Relaxed structures from a DFT study of W on Si's site at the perfect 60° dislocation in Si (Fd-3m)

They can include metastable forms and reference structures, such as a clean host or a free molecule. Learned potentials proposed many of the starting structures, and made any amorphous part.

The defect in the dipole's cell (Si575W, net moment 2 μB), relaxed in r2SCAN:
576
Lattice="18.2425 -18.9558 -1.0481 21.6862 18.9558 0.6063 0 0 15.3992" pbc="T T T"
Si 23.818 -0.399 -0.186
Si 25.955 0.451 -0.197
Si 17.623 -2.762 -0.061
Si 19.824 -16.2 0.009
Si 22.109 -15.402 0.022
Si 22.255 -5.927 0.05
Si 15.474 -3.598 0.007
Si 22.089 -3.562 -0.031
Si 24.291 -2.738 -0.007
Si 15.482 -15.432 0.066
Si 15.636 -13.082 0.134
Si 22.273 -13.034 0.071
Si 17.841 -12.251 0.088
Si 24.547 -12.271 0.112
Si 17.888 -9.892 0.106
Si 24.593 -9.876 0.108
Si 20.099 -9.087 0.082
Si 13.499 -6.834 0.144
Si 20.045 -6.724 0.05
Si 26.842 -6.649 0.122
Si 15.64 -5.951 0.086
Si 29.117 -3.32 0.138
Si 11.298 -3.18 0.141
Si 13.539 -9.152 0.174
Si 26.85 -9.075 0.168
Si 29.1 -5.769 0.189
Si 11.34 -9.881 0.341
Si 31.556 -2.634 0.349
Si 10.892 -0.932 0.33
Si 32.234 -0.321 0.444
Si 9.128 -6.143 0.481
Si 38.801 -0.424 0.514
Si 34.509 0.399 0.516
Si 6.913 -6.784 0.603
Si 9.143 -3.858 0.586
Si 34.949 2.734 0.728
Si 4.992 -2.747 0.755
Si 30.793 3.843 0.894
Si 33.024 6.769 0.879
Si 5.436 -0.411 0.968
Si 7.71 0.309 1.038
Si 1.15 0.412 0.974
Si 30.809 6.128 1
Si 29.049 0.912 1.142
Si 8.4 2.619 1.133
Si 28.597 9.866 1.14
Si 28.639 3.16 1.333
Si 10.842 3.289 1.342
Si 10.842 5.742 1.297
Si 26.438 6.817 1.335
Si 13.092 9.051 1.322
Si 26.398 9.135 1.307
Si 24.303 13.068 1.348
Si 17.676 5.912 1.432
Si 24.295 5.938 1.393
Si 13.096 6.628 1.363
Si 19.887 6.71 1.43
Si 19.837 9.073 1.401
Si 15.346 9.86 1.376
Si 22.047 9.879 1.375
Si 22.097 12.238 1.395
Si 15.395 12.255 1.374
Si 17.67 13.019 1.415
Si 24.46 15.419 1.418
Si 15.621 2.724 1.495
Si 22.307 2.749 1.54
Si 17.828 3.546 1.514
Si 24.456 3.586 1.472
Si 17.85 15.386 1.473
Si 20.131 16.187 1.48
Si 13.973 -0.458 1.673
Si 20.536 -0.413 1.725
Si 27.185 -0.294 1.745
Si 16.111 0.387 1.661
Si 22.713 0.407 1.732
Si 18.758 -15.399 1.945
Si 18.749 -3.569 1.881
Si 25.542 -3.499 1.939
Si 14.373 -2.809 1.925
Si 20.931 -2.76 1.872
Si 16.521 -16.237 1.969
Si 18.929 -13.039 2.002
Si 21.167 -12.238 1.996
Si 21.219 -9.87 2.006
Si 16.794 -9.099 2.036
Si 23.457 -9.081 2.023
Si 16.735 -6.746 2.012
Si 23.418 -6.7 1.985
Si 18.919 -5.929 1.968
Si 25.653 -5.884 2.023
Si 12.362 -3.909 2.046
Si 27.786 -2.61 1.992
Si 14.575 -12.263 2.067
Si 14.61 -9.926 2.095
Si 27.975 -9.921 2.112
Si 30.231 -6.623 2.14
Si 12.434 -6.191 2.122
Si 32.521 -5.881 2.245
Si 10.236 -9.164 2.305
Si 32.645 -3.494 2.286
Si 34.994 -2.762 2.35
Si 31.17 0.711 2.265
Si 10.229 -6.864 2.366
Si 35.504 -0.43 2.438
Si 8.126 -2.952 2.546
Si 37.773 0.381 2.456
Si 5.865 -5.964 2.551
Si 5.94 -3.637 2.647
Si 33.955 3.613 2.67
Si 10.846 -0.899 2.775
Si 31.75 2.936 2.76
Si 34.055 5.943 2.774
Si 2.193 -0.398 2.899
Si 4.481 0.405 2.937
Si 8.569 -0.67 2.958
Si 4.954 2.742 2.994
Si 29.716 6.828 2.975
Si 29.697 9.13 3.036
Si 7.3 3.465 3.06
Si 7.42 5.856 3.093
Si 27.55 6.047 3.24
Si 9.709 6.599 3.198
Si 11.964 9.899 3.224
Si 25.309 9.935 3.225
Si 12.149 2.624 3.322
Si 14.287 5.873 3.308
Si 16.521 6.69 3.345
Si 23.188 6.731 3.315
Si 16.483 9.07 3.311
Si 23.136 9.084 3.293
Si 18.722 9.858 3.326
Si 18.776 12.226 3.337
Si 25.345 12.261 3.259
Si 21.016 13.028 3.332
Si 25.558 2.798 3.412
Si 14.396 3.492 3.385
Si 21.172 3.559 3.444
Si 27.646 3.721 3.367
Si 21.006 5.917 3.361
Si 21.198 15.388 3.393
Si 23.439 16.22 3.373
Si 12.689 0.305 3.502
Si 18.99 2.748 3.46
Si 17.218 -0.424 3.628
Si 19.381 0.401 3.62
Si 23.926 -0.39 3.678
Si 26.093 0.488 3.675
Si 22.108 -3.554 3.813
Si 17.628 -2.767 3.794
Si 24.324 -2.738 3.835
Si 19.823 -16.197 3.859
Si 15.465 -15.432 3.901
Si 22.105 -15.395 3.871
Si 22.272 -13.029 3.92
Si 17.84 -12.252 3.935
Si 20.1 -9.085 3.929
Si 20.049 -6.72 3.896
Si 15.638 -5.958 3.941
Si 22.262 -5.922 3.897
Si 15.483 -3.603 3.851
Si 11.22 -3 3.855
Si 15.629 -13.078 3.972
Si 24.545 -12.266 3.959
Si 17.888 -9.891 3.954
Si 24.593 -9.873 3.956
Si 26.849 -9.075 4.016
Si 13.51 -6.874 4.049
Si 26.839 -6.649 3.971
Si 29.091 -5.763 4.034
Si 29.082 -3.313 3.982
Si 13.542 -9.184 4.053
Si 11.336 -9.906 4.197
Si 31.508 -2.64 4.191
Si 32.059 -0.303 4.207
Si 9.137 -6.097 4.319
Si 34.404 0.408 4.325
Si 6.923 -6.757 4.445
Si 9.136 -3.799 4.411
Si 38.808 -0.431 4.367
Si 5.019 -2.748 4.621
Si 34.923 2.734 4.561
Si 33.014 6.741 4.736
Si 1.136 0.418 4.817
Si 30.801 3.783 4.769
Si 5.539 -0.423 4.858
Si 30.8 6.082 4.862
Si 7.882 0.289 4.976
Si 8.434 2.625 4.994
Si 28.6 9.891 4.984
Si 26.425 6.857 5.129
Si 26.394 9.168 5.126
Si 10.857 3.298 5.2
Si 10.848 5.748 5.151
Si 24.294 5.948 5.234
Si 13.099 6.635 5.212
Si 13.09 9.06 5.169
Si 15.345 9.86 5.227
Si 22.049 9.877 5.227
Si 22.1 12.238 5.247
Si 15.393 12.253 5.227
Si 24.31 13.063 5.21
Si 15.611 2.723 5.342
Si 28.716 2.983 5.322
Si 24.443 3.595 5.319
Si 17.673 5.908 5.284
Si 19.886 6.706 5.283
Si 19.837 9.071 5.253
Si 17.667 13.015 5.264
Si 17.838 15.381 5.315
Si 24.478 15.417 5.282
Si 20.121 16.184 5.324
Si 22.298 2.755 5.38
Si 17.825 3.54 5.364
Si 13.842 -0.504 5.496
Si 16.008 0.375 5.497
Si 22.707 0.412 5.542
Si 20.545 -0.413 5.553
Si 18.754 -3.573 5.73
Si 20.934 -2.761 5.712
Si 27.246 -0.316 5.673
Si 16.506 -16.233 5.811
Si 18.749 -15.403 5.794
Si 21.164 -12.241 5.847
Si 23.415 -6.705 5.836
Si 18.927 -5.931 5.817
Si 12.29 -3.74 5.809
Si 25.537 -3.507 5.796
Si 14.375 -2.812 5.763
Si 18.924 -13.042 5.851
Si 14.593 -12.277 5.922
Si 21.216 -9.873 5.856
Si 16.799 -9.097 5.887
Si 23.454 -9.085 5.873
Si 16.744 -6.742 5.862
Si 12.386 -6.065 5.938
Si 25.65 -5.89 5.876
Si 27.785 -2.637 5.86
Si 14.628 -9.951 5.955
Si 27.975 -9.916 5.962
Si 30.228 -6.611 5.991
Si 10.239 -9.146 6.145
Si 32.518 -5.869 6.093
Si 32.639 -3.478 6.129
Si 10.221 -6.843 6.205
Si 34.988 -2.756 6.19
Si 35.462 -0.419 6.248
Si 31.37 0.653 6.224
Si 37.751 0.385 6.285
Si 5.883 -5.959 6.407
Si 8.188 -2.951 6.42
Si 29.091 0.883 6.405
Si 5.985 -3.629 6.513
Si 33.999 3.622 6.534
Si 31.812 2.936 6.634
Si 34.072 5.948 6.63
Si 2.173 -0.394 6.727
Si 4.441 0.417 6.746
Si 4.953 2.748 6.835
Si 29.707 6.849 6.814
Si 8.77 -0.727 6.916
Si 7.3 3.48 6.9
Si 7.419 5.867 6.938
Si 29.701 9.149 6.876
Si 9.708 6.606 7.046
Si 27.572 3.894 7.131
Si 27.502 6.176 7.057
Si 23.142 9.085 7.144
Si 11.964 9.908 7.072
Si 25.327 9.91 7.085
Si 25.364 12.247 7.115
Si 12.152 2.592 7.18
Si 25.551 2.81 7.243
Si 14.393 3.481 7.237
Si 14.284 5.866 7.157
Si 21.014 5.916 7.212
Si 16.517 6.686 7.195
Si 23.198 6.732 7.167
Si 16.481 9.066 7.16
Si 18.719 9.856 7.176
Si 18.772 12.224 7.186
Si 21.011 13.025 7.18
Si 21.188 15.385 7.236
Si 23.423 16.224 7.213
Si 18.994 2.747 7.309
Si 21.178 3.556 7.297
Si 17.218 -0.42 7.444
Si 12.752 0.278 7.425
Si 19.393 0.4 7.45
Si 23.812 -0.398 7.509
Si 25.943 0.466 7.483
Si 17.623 -2.762 7.636
Si 19.824 -16.2 7.707
Si 22.109 -15.402 7.72
Si 20.045 -6.724 7.749
Si 22.256 -5.926 7.747
Si 15.474 -3.598 7.705
Si 22.089 -3.561 7.659
Si 24.291 -2.737 7.672
Si 15.481 -15.433 7.765
Si 15.635 -13.082 7.833
Si 22.274 -13.034 7.77
Si 17.841 -12.251 7.787
Si 24.548 -12.27 7.811
Si 17.888 -9.892 7.805
Si 24.594 -9.875 7.808
Si 20.099 -9.087 7.78
Si 13.498 -6.834 7.844
Si 26.843 -6.647 7.823
Si 15.64 -5.951 7.786
Si 11.298 -3.18 7.842
Si 13.539 -9.152 7.873
Si 26.85 -9.074 7.868
Si 29.095 -5.757 7.894
Si 29.096 -3.304 7.856
Si 11.34 -9.882 8.041
Si 10.893 -0.932 8.03
Si 31.542 -2.634 8.06
Si 32.229 -0.324 8.147
Si 9.128 -6.143 8.181
Si 38.8 -0.425 8.208
Si 34.505 0.397 8.217
Si 6.913 -6.784 8.303
Si 9.144 -3.857 8.287
Si 34.948 2.733 8.427
Si 4.992 -2.747 8.454
Si 30.793 3.843 8.592
Si 33.024 6.769 8.578
Si 5.436 -0.411 8.667
Si 7.711 0.309 8.737
Si 1.149 0.412 8.671
Si 30.809 6.128 8.699
Si 8.401 2.619 8.832
Si 28.597 9.866 8.839
Si 29.042 0.914 8.851
Si 28.638 3.162 9.034
Si 10.842 3.289 9.041
Si 10.841 5.742 8.995
Si 26.437 6.818 9.035
Si 13.09 9.055 9.012
Si 26.398 9.136 9.007
Si 24.303 13.067 9.048
Si 17.677 5.911 9.132
Si 24.294 5.94 9.092
Si 13.095 6.63 9.058
Si 19.888 6.709 9.13
Si 19.837 9.072 9.1
Si 15.344 9.862 9.074
Si 22.048 9.877 9.075
Si 22.097 12.237 9.094
Si 15.39 12.257 9.075
Si 17.666 13.019 9.112
Si 24.46 15.418 9.117
Si 15.622 2.724 9.194
Si 22.305 2.75 9.238
Si 17.829 3.546 9.213
Si 24.454 3.588 9.169
Si 17.841 15.387 9.158
Si 20.125 16.188 9.172
Si 13.974 -0.458 9.373
Si 20.533 -0.412 9.423
Si 27.149 -0.264 9.423
Si 16.113 0.387 9.361
Si 22.708 0.409 9.428
Si 18.759 -15.399 9.644
Si 18.75 -3.569 9.578
Si 25.507 -3.497 9.627
Si 14.374 -2.809 9.625
Si 20.931 -2.76 9.564
Si 16.524 -16.236 9.667
Si 18.929 -13.039 9.701
Si 21.167 -12.238 9.695
Si 21.217 -9.871 9.705
Si 16.794 -9.099 9.736
Si 23.455 -9.081 9.722
Si 16.736 -6.745 9.711
Si 23.416 -6.7 9.684
Si 18.92 -5.929 9.666
Si 25.649 -5.882 9.721
Si 12.363 -3.909 9.746
Si 27.725 -2.566 9.686
Si 14.575 -12.263 9.766
Si 14.61 -9.926 9.794
Si 27.974 -9.923 9.811
Si 30.234 -6.633 9.836
Si 12.434 -6.191 9.822
Si 32.521 -5.879 9.949
Si 10.236 -9.164 10.004
Si 32.657 -3.491 9.988
Si 35.005 -2.761 10.043
Si 31.173 0.709 9.971
Si 10.229 -6.864 10.066
Si 35.512 -0.429 10.134
Si 8.126 -2.952 10.246
Si 37.779 0.382 10.152
Si 5.865 -5.964 10.251
Si 5.939 -3.637 10.348
Si 33.955 3.614 10.369
Si 10.846 -0.899 10.475
Si 31.75 2.937 10.459
Si 34.055 5.944 10.473
Si 2.192 -0.398 10.597
Si 4.48 0.405 10.636
Si 8.569 -0.67 10.658
Si 4.953 2.742 10.693
Si 29.715 6.827 10.675
Si 29.697 9.13 10.735
Si 7.3 3.464 10.759
Si 7.419 5.855 10.792
Si 27.549 6.048 10.94
Si 9.709 6.597 10.897
Si 11.967 9.891 10.918
Si 25.309 9.935 10.925
Si 12.149 2.624 11.021
Si 14.287 5.875 11.005
Si 16.521 6.691 11.044
Si 23.189 6.729 11.017
Si 16.483 9.071 11.008
Si 23.136 9.083 10.993
Si 18.722 9.859 11.025
Si 18.775 12.227 11.034
Si 25.345 12.261 10.959
Si 21.015 13.028 11.03
Si 25.553 2.804 11.111
Si 14.396 3.492 11.083
Si 21.172 3.559 11.144
Si 27.644 3.723 11.066
Si 21.006 5.917 11.061
Si 21.194 15.389 11.088
Si 23.437 16.22 11.07
Si 12.689 0.305 11.202
Si 18.99 2.748 11.16
Si 17.219 -0.424 11.329
Si 19.381 0.401 11.32
Si 23.915 -0.385 11.377
Si 26.08 0.495 11.372
Si 22.096 -3.554 11.512
Si 17.631 -2.767 11.494
Si 24.306 -2.734 11.53
Si 19.822 -16.198 11.559
Si 15.474 -15.426 11.6
Si 22.104 -15.397 11.57
Si 22.269 -13.032 11.619
Si 17.842 -12.25 11.634
Si 20.1 -9.085 11.629
Si 20.048 -6.72 11.596
Si 15.639 -5.958 11.641
Si 22.261 -5.921 11.596
Si 15.485 -3.603 11.551
Si 11.221 -3 11.555
Si 15.633 -13.074 11.671
Si 24.542 -12.272 11.658
Si 17.888 -9.89 11.654
Si 24.585 -9.881 11.656
Si 26.839 -9.089 11.715
Si 13.511 -6.874 11.748
Si 26.821 -6.667 11.669
Si 29.084 -5.805 11.746
W 29.11 -3.301 11.67
Si 13.542 -9.184 11.753
Si 11.337 -9.907 11.896
Si 31.572 -2.606 11.917
Si 32.111 -0.281 11.909
Si 9.137 -6.098 12.018
Si 34.434 0.425 12.027
Si 6.923 -6.757 12.144
Si 9.136 -3.799 12.11
Si 38.81 -0.431 12.065
Si 5.017 -2.748 12.321
Si 34.934 2.746 12.261
Si 33.014 6.741 12.436
Si 1.137 0.417 12.516
Si 30.8 3.783 12.469
Si 5.537 -0.423 12.558
Si 30.8 6.081 12.561
Si 7.881 0.288 12.675
Si 8.433 2.625 12.693
Si 28.6 9.89 12.683
Si 26.425 6.857 12.83
Si 26.394 9.168 12.827
Si 10.857 3.297 12.9
Si 10.848 5.747 12.85
Si 24.295 5.946 12.937
Si 13.099 6.633 12.911
Si 13.092 9.056 12.866
Si 15.346 9.859 12.926
Si 22.049 9.878 12.926
Si 22.099 12.238 12.946
Si 15.396 12.251 12.925
Si 24.309 13.063 12.909
Si 15.611 2.724 13.042
Si 28.715 2.979 13.019
Si 24.444 3.591 13.025
Si 17.673 5.908 12.983
Si 19.886 6.706 12.983
Si 19.836 9.072 12.952
Si 17.669 13.014 12.963
Si 17.843 15.38 13.013
Si 24.475 15.418 12.98
Si 20.124 16.184 13.022
Si 22.298 2.756 13.083
Si 17.825 3.54 13.064
Si 13.842 -0.503 13.196
Si 16.008 0.376 13.197
Si 22.707 0.413 13.247
Si 20.545 -0.413 13.256
Si 18.755 -3.572 13.432
Si 20.935 -2.76 13.418
Si 27.237 -0.306 13.366
Si 16.509 -16.232 13.512
Si 18.752 -15.402 13.494
Si 21.164 -12.242 13.547
Si 23.41 -6.708 13.537
Si 18.928 -5.93 13.517
Si 12.291 -3.74 13.509
Si 25.491 -3.516 13.498
Si 14.377 -2.812 13.463
Si 18.924 -13.042 13.551
Si 14.594 -12.276 13.622
Si 21.214 -9.874 13.556
Si 16.8 -9.096 13.587
Si 23.452 -9.088 13.573
Si 16.745 -6.742 13.562
Si 12.386 -6.065 13.638
Si 25.645 -5.896 13.576
Si 27.729 -2.641 13.579
Si 14.628 -9.95 13.655
Si 27.975 -9.918 13.661
Si 30.242 -6.635 13.699
Si 10.239 -9.146 13.844
Si 32.526 -5.87 13.792
Si 32.685 -3.478 13.838
Si 10.221 -6.844 13.905
Si 35.018 -2.756 13.902
Si 31.379 0.657 13.92
Si 35.476 -0.416 13.951
Si 37.76 0.386 13.988
Si 5.882 -5.959 14.107
Si 8.187 -2.951 14.119
Si 29.096 0.876 14.094
Si 5.983 -3.629 14.212
Si 34 3.624 14.234
Si 31.813 2.939 14.334
Si 34.073 5.95 14.33
Si 2.171 -0.394 14.428
Si 4.44 0.417 14.446
Si 4.952 2.748 14.535
Si 29.707 6.848 14.514
Si 8.77 -0.727 14.615
Si 7.3 3.479 14.6
Si 7.418 5.865 14.638
Si 29.7 9.148 14.575
Si 9.708 6.604 14.746
Si 27.573 3.89 14.829
Si 27.502 6.173 14.756
Si 23.142 9.085 14.844
Si 11.971 9.891 14.778
Si 25.326 9.911 14.785
Si 25.363 12.248 14.814
Si 12.151 2.592 14.88
Si 14.392 3.482 14.937
Si 14.283 5.867 14.858
Si 21.014 5.916 14.912
Si 16.517 6.686 14.895
Si 23.198 6.732 14.868
Si 16.481 9.066 14.859
Si 18.719 9.856 14.876
Si 18.773 12.224 14.886
Si 21.011 13.026 14.88
Si 21.186 15.386 14.938
Si 23.422 16.224 14.913
Si 18.994 2.748 15.01
Si 25.556 2.8 14.95
Si 21.178 3.556 14.998
Si 17.218 -0.42 15.145
Si 12.751 0.278 15.125
Si 19.393 0.4 15.152
